Calculated properties

Hf–O bond cleavage in the hafnium silicate cluster model Hf(OSiH3)2(OH)–OSiH3 by HF with H3O⁺ in aqueous solution (3 further explicit waters, etchant at 1 mol/L, its parts already together, a path on which the metal first binds the new group) was studied in PBE0-D3(BJ)/SMD//B3LYP-D4 (remark: this method missed its lab check; includes the metal's uptake of water; the metal may hold too few waters; forms with a further bridge, which can be much lower, were left out), where its ΔGRC relative to isolated reactants (T = 25 °C) equals -56.1 kJ/mol, its free energy of TS1 (Hf–F formation with H transfer) relative to the isolated reactants at 25 °C equals -21.0 kJ/mol, its ΔG for forming the first intermediate, with the bond unbroken and a new non-water ligand on the metal, from the separate reactants at 25 °C equals -68.2 kJ/mol, its relative Gibbs energy ΔG of INT2 (bond uncleaved, incoming non-water group bound to the metal, 25 °C, separated reactants as zero) equals -75.2 kJ/mol, its Gibbs free energy change from the isolated reactants to transition state 3 (hafnium–oxygen bond scission) at 25 °C equals -45.2 kJ/mol and its relative Gibbs energy of the post-reaction complex (25 °C, separated reactants as zero) equals -76.0 kJ/mol.
the reaction Mo((CH3)3CN)2Cl2* → Mo((CH3)3CN)2Cl* + Cl* on Mo(110) precovered with 3.4 C2H5 per nm² (1.75 nm² cell) was studied in harmonic transition-state theory on optB88-vdW//rev-vdW-DF2 (remark: the same calculation in rev-vdW-DF2 missed its lab check on clean surfaces' barriers; it may split as it lands; the saddle has no imaginary mode on a rigid slab; may be too fast, as any rise to the separated fragments isn't counted), where its log10(kf/s⁻¹) at 200 °C equals 11.3, its log10(kf/s⁻¹) at 300 °C equals 11.5 and its log10(kf/s⁻¹) at 400 °C equals 11.6.
A Ga atom (bonded to 4 O at 1.80 to 1.90 Å) in amorphous In-Ga mixed oxide with a molar In-to-Ga ratio of 1:1 (defect-free, quenched sample 6) was studied in DFT (r2SCAN) (remark: such values missed their lab check; a learned potential made the glass), where its gallium-71 quadrupolar coupling C_Q equals -23.6 MHz and its quadrupolar asymmetry equals 0.41.
Within ωB97M-V/SMD//B3LYP-D4 with 12 explicit outer waters and a learned potential's vibrations, the aqueous conversion of [Ni(C2H3O2)3(H2O)3]⁻ (octahedral, triplet, ligand bound by 3 carboxyl O) to [Ni(C2H3O2)3(H2O)]⁻ (octahedral, triplet, ligand bound by 5 carboxyl O) (balanced by liquid water; ligand, in any protonation state: acetate) (remark: not checked against measurements; unsure by about 10 kJ/mol) is found to have a ΔG° at 25 °C of 9.0 kJ/mol.
A Ga atom (bonded to 4 O; 3.31 Å from the defect) at an O vacancy holding one H (charge -1; as H on metal; the missing O was bonded to 1 In and 2 Zn; nearest metals Zn at 1.8 Å, In at 1.9 Å, Zn at 1.9 Å, In at 3.1 Å and Ga at 3.5 Å) in amorphous phase of In-Ga-Zn-O with 3:1:2 cation stoichiometry was studied in DFT (r2SCAN) (remark: such values missed their lab check; a learned potential made the glass; it may ionize in a larger cell; metals trap two of the electrons, and in HSE06 such forms are almost never as stable as charge +1), where its gallium-71 quadrupolar coupling C_Q equals 19.0 MHz and its quadrupolar asymmetry equals 0.18.
Within r²SCAN-D4/SMD//B3LYP-D4 with no outer waters, the complexation equilibrium [Ge(H2O)4]²⁺ + C2H3O2⁻ ⇌ [Ge(C2H4O2)(OH)(H2O)]⁺ + 2 H2O in water (ligand, in any protonation state: acetate) (remark: the same calculation in ωB97M-V/SMD missed its lab check; the method's mean absolute error on like measurements is 10.1 log units) is found to have a log10 of the complex formation constant at 25 °C of 18.2.
A Ga atom (with a share of the trapped electrons; neighbours O at 1.88, 1.90 and 1.91 Å; nearest metal Ga at 2.55 Å; 1.47 Å from the defect) at an O vacancy (charge 0; the missing O was bonded to 2 Ga and 1 Zn; nearest metals Ga at 1.5 Å, Ga at 1.5 Å, Zn at 2.1 Å, Zn at 3.0 Å and Zn at 3.4 Å) in amorphous Ga-Zn mixed oxide with a molar Ga-to-Zn ratio of 1:5 was studied in HSE06 ΔSCF on r²SCAN geometries (remark: not checked against measurements; a learned potential made the glass), where its gallium 2p core-level binding energy minus its mean value in the film without defects equals 0.00 eV.
the decomposition of HI* to H* and I* on the (10-12) surface of NbSi2, Si-terminated and precovered with 9.8 Si per nm² (1.53 nm² cell) was studied in harmonic transition-state theory on rev-vdW-DF2 (remark: this method missed its lab check on clean surfaces' barriers; no saddle, as the path falls straight to the products), where its log10(k_rev/s⁻¹) at 300 °C, per site at unit coverages equals -0.3 and its log10 of the reactive sticking coefficient at 300 °C equals -0.1.
Within hybrid DFT (HSE06), Na on C's site in C in Fd-3m (charge 0, spin 3/2, about Td symmetry) is found to have a combined contribution of all carbon atoms to the net spin magnetisation of 2.85 electrons and a combined contribution of all sodium atoms to the net spin magnetisation of 0.15 electrons.
the gas-phase dissociative electron attachment e⁻ + La(NH2)(NEtMe)2 → La(NH2)(NEtMe) + NEtMe⁻ was studied in ωB97M-V//ωB97X-D3(BJ) (remark: not checked against measurements), where its Eth (thermochemical, 0 K) equals 2.93 eV.
The band of the torsion of OH bonded to Ga (one mode per cell) at the reacting site before the step O-ZrCl3* + H2O → O-ZrCl2(OH)* + HCl (earlier: ZrCl4 binds at O-H and loses Cl as HCl) on amorphous InGaZnO4 surface with 6.9 OH groups per nm² (1.2 nm² cell) was studied in DFT-PBEsol (remark: such values missed their lab check in r2SCAN+rVV10; one small patch, and a learned potential made the glass; other bonds also changed, which the equation doesn't show), where its harmonic frequency equals 656 cm-1.
An O atom (in C5H5MgO3; bonded to 2 O) of the adsorbed product of the step O-Mg(C5H5)* + O3 → O-Mg(C5H5O3)* (earlier: MgCp2 binds at O-H and loses Cp as CpH) on hydroxylated (111)-oriented MgO slab with 13.1 bridged OH groups per nm² (coverage 1.09 per nm²) was studied in HSE06 ΔSCF on r²SCAN+rVV10 geometries (remark: not checked against measurements; the product may have lower forms; less sure, as electrons probably drifted into a level that the hole pulls down), where its O 1s XPS binding-energy shift relative to O bonded to 2 O in O3 gas equals -10.25 eV.
Within rev-vdW-DF2, the band of the rock of CH3 bonded to C (mixed with the twist of CH2 bonded to C and Mo; the higher in wavenumber of 2 such; one mode per cell) at the reacting site after the step O-MoCl4* + BEt3 → O-MoEtCl3* + BEt2Cl (earlier: MoCl5 binds at O-H and loses Cl as HCl) on (101)-oriented alpha-cristobalite SiO2 with 4.9 Q3 Si-OH surface sites per nm² (1.6 nm² cell) (remark: such values missed their lab check in r2SCAN+rVV10; the product may have lower forms) is found to have a harmonic frequency of 1181 cm-1.
the second intermediate in the aqueous cleavage of the Si-Si bond of Si(SiH3)(SnH3)(OH)-SiH3 (a cluster model of SiGeSn) by HF2⁻ (3 further explicit waters, etchant at 1 mol/L, associative path; at this point: with the bond broken and a new group on the center) was studied in ωB97M-V/SMD//B3LYP-D4, where its IAO-derived charge of the silicon center equals 1.05 e, its IAO charge on the leaving Si equals -0.27 e and its WBI of the newly formed Si–F bond equals 0.59.
An O atom (bonded to 3 In and 1 Ga; to 2 In and 1 Ga without the defect; 2.68 Å from the defect) at interstitial H (charge -1; as H on metal; nearest metals In at 1.7 Å, Ga at 2.6 Å, In at 2.8 Å, In at 3.0 Å and In at 3.4 Å) in amorphous In-Ga oxide (In:Ga = 2:1) was studied in HSE06 on r²SCAN geometries (remark: such values missed their lab check; a learned potential made the glass; usually not the lowest form at this charge; includes a lasting rearrangement of the glass), where its oxygen-17 quadrupolar coupling C_Q equals 4.05 MHz.
platinum interstitial in hydrogenated silicon nitride glass (SiN:H), 20 at.% hydrogen (mean over cells' lowest sites) was studied in DD-PBE0 on r²SCAN geometries (remark: not checked against measurements; the glass is a bond-switching model; charge or spin leaves the guest in some cells; this method may prefer other sites; the guest binds to a flaw of the glass in some cells), where its (+4/+2) defect level above the top of the valence band equals 0.62 eV.
polar orthorhombic (Pca21) Hf0.5Zr0.5O2 with La on 6.25% of the cation sites and W on 3.12% of the cation sites (stress-free, one quasi-random Zr15Hf14La2WO64 cell, lowest unconstrained path found for polarization reversal in 32 formula units) was studied in HSE06 on r²SCAN+rVV10 geometries, where its calculated E_gap (at the transition state) equals 4.54 eV.
Within HISS, rhenium substituting for tin in rutile SnO2 in P4_2/mnm (net spin 2 μB at charge +1 and 3 μB at charge 0) (remark: such values missed their lab check) is found to have an energy released on relaxing charge state +1 from the equilibrium geometry of charge state 0 to its own of 0.99 eV, an electron–phonon coupling strength (Huang–Rhys factor) in charge state +1, from the geometry of charge state 0 of 16, an effective vibrational energy ħΩ of the charge +1 state along the +1/0 configuration coordinate of 59 meV, an energy released on relaxing charge state 0 from the equilibrium geometry of charge state +1 to its own of 1.03 eV, an electron–phonon coupling strength (Huang–Rhys factor) in charge state 0, from the geometry of charge state +1 of 17 and an effective vibrational energy ħΩ of the charge 0 state along the +1/0 configuration coordinate of 57 meV.
Ru substituting for Sc at the coincidence interface of Al3Sc(111) with Ru(0001) (substituting on the most compressed Sc site, one solute atom per 0.87 nm², matched at 3:13 surface cells, rotated by 16.1°, Ru strained by 2.7% and 2.7%) was studied in DFT (r2SCAN) (remark: not checked against measurements; an idealized interface, with no sites tried inside the Ru), where its E_seg vs. substitutional solute in bulk Al3Sc (E_seg < 0: segregation favored) equals -1.16 eV.
An In atom (with a share of the trapped electrons; neighbours O at 2.11, 2.34, 2.43 and 2.64 Å; nearest metal In at 2.97 Å; 1.62 Å from the defect) at an O vacancy holding one H (charge -1; as H on metal; the missing O was bonded to 3 In and 1 Zn; nearest metals In at 1.6 Å, In at 2.0 Å, Zn at 2.1 Å, In at 2.7 Å and In at 3.4 Å) in amorphous phase of In-Ga-Zn-O with 5:1:3 cation stoichiometry was studied in LAK ΔSCF on r²SCAN geometries (remark: not checked against measurements; a learned potential made the glass; it may ionize in a larger cell; metals trap two of the electrons, and in HSE06 such forms are almost never as stable as charge +1; without the cell's charged background, about 0.2 eV higher per unit of positive charge), where its indium 3d core-level binding energy minus its mean value in the film without defects equals 0.03 eV.
An O atom (in O3Ru; bonded to Ru, and to 2 Si of the surface) of reacted RuO4 (split into O2Ru (on Ge and Si), O (on Si) and O (on Ge and Si)) on Si0.5Ge0.5(100), with OH on each dimer's Si and H on its Ge, on alternate sides of the row (coverage 0.82 per nm²) was studied in PBEsol ΔSCF on r²SCAN+rVV10 geometries (remark: not checked against measurements; one random arrangement of the alloy; other products may be lower), where its chemical shift ΔEb of the oxygen 1s binding energy relative to oxygen bonded to ruthenium in RuO4 vapour equals -3.07 eV.
Within PBE0-D3(BJ)/SMD//B3LYP-D4, the aqueous cleavage of the Si-Si bond of SiH(SiH3)2-SiH3 (a cluster model of silicon) by HF (1 further explicit water, etchant at 1 mol/L, associative path) (remark: this method missed its lab check) is found to have a ΔGRC relative to isolated reactants (T = 25 °C) of 23.7 kJ/mol, a free energy of TS1 (Si–F formation with H transfer) relative to the isolated reactants at 25 °C of 160.3 kJ/mol, a ΔGIM relative to the sum of the isolated reactants (adduct intermediate, T = 25 °C) of 148.6 kJ/mol, a free energy of the second transition state (Si–Si bond breaking with hydrogen transfer) with respect to the isolated reactants at 25 °C of 163.9 kJ/mol and a relative Gibbs energy of the post-reaction complex (25 °C, separated reactants as zero) of -15.9 kJ/mol.
A defect pair of lutetium substituting for hafnium and fluorine substituting for oxygen in monoclinic HfO2 (charge -1, spin 1/2, on the O site with 3 Hf at a mean 2.08 Å, about C1 symmetry, nucleus: Hf with 7 O at 2.04 to 2.26 Å, 5.65 Å from the atom with the most spin) was studied in PBEsol on HSE06 geometries, where its Voronoi spin population of the atom equals 0.015 electrons.
Within transition-state theory on r²SCAN+rVV10, the reaction H2O(g) + H* → OH* + H2(g) (exchange with a surface group; the molecule's H atom bonds to the surface group's H atom, and the rest of the molecule stays on the surface) at a surface Al atom on otherwise adsorbate-free AlN(10-10) surface (1.23 nm² cell) (remark: not checked against measurements) is found to have a log10 of the surface reaction rate constant in s⁻¹, starting from the adsorbed state, at 1100 °C of 11.6, a log10 of the surface reaction rate constant in s⁻¹, starting from the adsorbed state, at 1350 °C of 12.0 and a log10 of the surface reaction rate constant in s⁻¹, starting from the adsorbed state, at 1600 °C of 12.2.
CH3OH* dissociation into CH3* and OH* on O-precovered Ir(111) (9.7 O/nm²) (1.03 nm² cell) was studied in harmonic transition-state theory on RPBE//rev-vdW-DF2 (remark: the layer rearranges into a higher form than its reference, and a lower one may exist; the barrier may be too high, as the path starts above the reactants' lowest state; the search may have missed a lower arrangement of the layer), where its log10(k_rev/s⁻¹) at 300 °C, per site at unit coverages equals -1.1.
Within PBEsol on r²SCAN+rVV10 geometries, a shorted capacitor of tetragonal (P4mm) BaTiO3 (001) between Pt(001) electrodes (17 cation planes thick, ending in TiO2, fcc Pt strained to fit the film, abrupt single-domain model, with Sn in place of all the outermost cations at its top interface, polarized toward the top interface, reached by spontaneous reversal from the opposite polarity) (remark: not checked against measurements) is found to have an Ez in the film (+z along the out-of-plane polarization) of 2.9 MV/cm.
The reaction AlMe2* → AlMe* + Me* (further dissociation; following AlMe3 → AlMe2* + Me*; the grafted Al is bonded to two O and one Zn of the surface) on uncovered (10-10) face of ZnO in the wurtzite structure (1.34 nm² cell) was studied in transition-state theory on r²SCAN+rVV10 (remark: not checked against measurements), where its log10 of the rate constant in s⁻¹ at 100 °C equals 6.1, its log10 of the rate constant in s⁻¹ at 200 °C equals 7.8, its log10 of the rate constant in s⁻¹ at 300 °C equals 8.9 and its log10 of the rate constant in s⁻¹ at 400 °C equals 9.7.
A defect pair of nitrogen substituting for carbon and chlorine substituting for carbon in 4H-SiC (4H polytype, charge +1, spin 1/2, on the hexagonal site of C and the hexagonal site of C, about C1 symmetry, nucleus: C with 4 Si at 1.87 to 1.90 Å, 4.41 Å from the atom with the most spin) was studied in hybrid DFT (HSE06), where its principal ¹³C hyperfine coupling constant of smallest magnitude equals 22.1 MHz, its middle principal component of the carbon-13 HFC tensor (ordered by magnitude) equals 22.2 MHz, its ¹³C hyperfine principal value Azz (largest in magnitude) equals 26.4 MHz and its core-polarization contribution to the ¹³C isotropic hyperfine coupling constant equals -0.92 MHz.
Within r²SCAN+rVV10 on rescaled rev-vdW-DF2 geometries, inward chlorine diffusion at TiSi2(111) (C54 phase, Si-terminated) (axes a < b < c, 1.5 Cl atoms/nm², from its most stable site on the surface to that 2.15 to 4.3 Å deep) (remark: not checked against measurements; the clean surface is partly reconstructed; the saddle leads to a state with a displaced host atom) is found to have an overall ΔE‡ (no ZPE correction) of 5.28 eV.
Within r²SCAN+rVV10, Cr_1 on Al(110) (remark: this method missed its lab check on barriers; the adatom is metastable, as it's lower once it enters or rearranges the surface) is found to have a minimum activation energy for surface diffusion by hopping of 0.498 eV, an activation energy for surface diffusion by hopping, second-lowest-barrier direction of 1.225 eV and an activation barrier for atomic exchange between the adatom and the surface layer of 0.306 eV.
Bismuth substituting for gallium in beta-Ga2O3 in C2/m (on the Ga site with 6 O neighbours at a mean 2.00 Å, net spin 1 μB at charge +1 and 0 μB at charge 0) was studied in DD-r²SCAN + one-dimensional multiphonon theory with HSE06 coupling (remark: other routes probably dominate; such values missed their lab check badly, and real capture can be far faster), where its direct non-radiative multiphonon capture cross-section for electrons at room temperature, defect initially in charge state +1 equals 6.6e-19 cm².
Within hybrid DFT (HSE06), tin substituting for lanthanum in hexagonal La2O3 in P-3m1 (net spin 0 μB at charge +1 and 1 μB at charge 0, in a metastable form at charge 0) (remark: one charge is never the lowest (negative U); such energies were too low in their lab check) is found to have a vertical photoionization energy for electron emission from charge state 0 of 3.93 eV.